hexagonal AlCu<sub>2</sub>SiZn<sub>4</sub> [No. 187]
functional: PBEsol
ΔH<sub>f</sub>: 0.0 eV per atom